Computed values

Q: What does r2SCAN with semicore states give for an O atom (bonded to 1 In, 1 Ga and 1 Zn at 1.79 to 2.08 Å) in amorphous mixed oxide of indium, gallium and zinc in the atomic proportions 2:2:1 (no defects, quench #1) (remark: such values missed their lab check; a learned potential made the glass)?
A: The C_Q(¹⁷O) is 5.23 MHz.

Q: What does r2SCAN+rVV10 give for the reaction Ta(NtBu)(NMe2)3 → Ta(NtBu)(NMe2)2* + NMe2* (Ta(NtBu)(NMe2)3 = (tert-butylimido)tris(dimethylamido)tantalum) at a full inhibitor layer of butanethiol (bound by BuSH → C4H9* + S* + ½ H2; 2.7 per nm²), less one molecule per cell, on clean (110) facet of W (surface cell area 1.48 nm²) (remark: the inhibitors move aside, over an unknown barrier)?
A: The net Bader charge of the reacting W atom at the TS is 0.46 e, the net Bader charge of the reacting Ta atom at the TS is 2.12 e and the net Bader charge of the reacting N atom at the TS is -1.20 e.

Q: What does r2SCAN + T-matrix and Boltzmann transport give for the P_B defect in zinc-blende BN (neutral charge state, defect density 1×10²⁰ cm⁻³) (remark: this method missed its lab check)?
A: The loss of lattice thermal conductivity (LTC) at 300 K is 55 % and the added lattice thermal resistivity Δ(1/κL) at 300 K is 1.5 m K/kW.

Q: What does transition-state theory on optB88-vdW//r2SCAN+rVV10 give for tetrakis(dimethylamido)hafnium adsorbed on a full inhibitor layer of 2,2,6,6-tetramethyl-3,5-heptanedione (enol) (bound by Hthd → C11H19O2* + ½ H2; 1.9 per nm²), less one molecule per cell, on clean (0001) facet of Ru (cell footprint 1.57 nm², gas pressure set to 10 Pa) (remark: not checked against measurements; with estimated vibrations)?
A: The lg θeq for molecular adsorption at 250 °C, with no reactions considered is -5.3.

Q: What does r²SCAN give for an O atom (bonded to 3 In and 1 Ga; 3.54 Å from the defect) at interstitial H (charge +1; as a hydroxyl; nearest metals Zn at 2.3 Å, Zn at 2.4 Å, Zn at 2.5 Å, In at 2.5 Å and In at 2.7 Å) in amorphous InGaZnO4 (remark: such values missed their lab check; a learned potential made the glass)?
A: The C_Q(¹⁷O) is 2.16 MHz and the electric-field-gradient (EFG) asymmetry η is 0.51.

Q: What does HSE06 on r2SCAN geometries give for Ge on Ga's site at the antiphase boundary on (110) in GaP (F-43m) (after in-plane rigid-body translation from the ideal configuration, in the +1 charge state) (remark: not checked against measurements; the reference site may not be converged)?
A: The E_seg at the site nearest the fault plane, negative for binding is -0.412 eV.

Q: What does HISS give for near-interface Al_Ga plus F in an a-Al2O3/a-InGaZnO4 stack (2.2 Å from interface 1 on the amorphous InGaZnO4 side) (remark: one site in one model; includes a wider rearrangement of the stack; not checked against measurements)?
A: The binding energy Eb referenced to an isolated F atom, positive for a bound state, with the defect charge unchanged at +1 is 2.60 eV and the energy gain on capture of a free F atom (positive if bound), Fermi level at the a-InGaZnO4 valence band maximum is 0.18 eV.

Q: What does GGA-PBEsol give for the band of the umbrella of CH3 bonded to N (mixed with the antisymmetric deformation of CH3 bonded to N; antisymmetric deformation of CH3 bonded to Si; the higher in wavenumber of 2 such; one mode per cell) at the reacting site after the step SiMe3(NMe2) → SiMe3* + NMe2* on bare AlN(10-10) (0.9 nm² surface cell) (remark: the product may have lower forms)?
A: The vibrational frequency in the harmonic approximation is 1382 cm⁻¹.

Task: estimate the ωB97M-V/SMD//B3LYP-D4 with no outer waters and a literature proton hydration energy result for the deprotonation of aqueous [Ga(C2H8N2)(H2O)4]³⁺ to give [Ga(C2H8N2)(OH)(H2O)3]²⁺ and H⁺ (ligand, in any protonation state: ethylenediamine) (remark: this method missed its lab check; the method's mean absolute error on like measurements is 4.1 log units).
Answer: ionisation constant pKa at 25 °C -3.3 and ΔrG⦵(25 °C) -18.7 kJ/mol

Task: estimate the rev-vdW-DF2 on r2SCAN+rVV10 geometries result for lone Ga atom on a substrate-free h-BN monolayer having a divacancy (remark: the same calculation in r2SCAN+rVV10 missed its lab check).
Answer: adsorption energy at the most stable site, relative to the isolated atom (positive = bound) 6.02 eV and energy relative to an adatom on the pristine sheet at its deepest site -5.71 eV

Q: What does HSE give for the As_Al defect in rhombohedral AlF3 (using elemental reference phases for the atomic chemical potentials) (remark: not checked against measurements)?
A: The midgap formation energy is 8.24 eV, the equilibrium charge state for a mid-gap Fermi level is 0.00 e, the defect formation energy at the valence band maximum (q = +2) is 0.54 eV, the defect formation energy at the valence band maximum (q = 0) is 8.24 eV, the defect formation energy at the valence band maximum (q = -1) is 16.95 eV and the defect formation energy at the valence band maximum (q = -2) is 25.89 eV.

Q: What does DD-RSH-CAM give for Pb on Si's site in 4H-SiC (P63mc) (on the 2b site with 4 C neighbours at a mean 1.89 Å)?
A: The single stable charge state of the dopant is 0.00 e.

Q: What does HSE06 on r2SCAN geometries give for a Zn atom (neighbours O at 2.01, 2.02, 2.02 and 2.11 Å; H at 1.80 Å; nearest metal Zn at 2.77 Å; 1.8 Å from the defect) at interstitial H (charge 0; as H on metal; nearest metals Zn at 1.8 Å, Zn at 1.8 Å, Zn at 2.4 Å, Zn at 3.0 Å and Zn at 3.1 Å) in amorphous oxide of In and Zn in the atomic ratio 1:3 (remark: a learned potential made the glass; the structure isn't a minimum in HSE06; the isotropic part lacks core polarization; this form is never the stable one in HSE06)?
A: The A_iso(⁶⁷Zn) is -16.5 MHz, the principal ⁶⁷Zn HFCC (smallest in magnitude) is -2.3 MHz, the intermediate-magnitude principal value of the ⁶⁷Zn hyperfine tensor is -19.9 MHz and the ⁶⁷Zn hyperfine principal value (largest in magnitude) is -27.3 MHz.

Q: What does rev-vdW-DF2 on r2SCAN+rVV10 geometries give for one triplet O2 molecule in a-SiO2 (at the minimum-energy site of one simulation cell, centre 3.18 Å from the closest atom of the guest-free glass, closest contact O···O = 3.11 Å) (remark: not checked against measurements; a learned potential made the glass; the search can miss sites where the gas takes an electron or reacts)?
A: The E_sol (vs. free gas, < 0 if bound) is -0.28 eV.

Q: What does optB88-vdW//rev-vdW-DF2 give for the elementary step SiCl4* → SiCl3* + Cl* on the Si termination of tetragonal MoSi2(112) at 12.1 nm⁻² O precoverage (supercell area of 1.24 nm²) (remark: the same calculation in rev-vdW-DF2 missed its lab check on clean surfaces' barriers; the surface itself rearranges; the layer has a lower arrangement that the search missed; may include a further rebuilding of the surface)?
A: The transition-state energy relative to the adsorbed reactant is 1.32 eV.

Task: estimate the r2SCAN-D4//PBE0-D3(BJ) result for the gas-phase reaction GeI3 → GeI2 + I.
Answer: bond dissociation energy at 298 K (as an enthalpy) 117.6 kJ/mol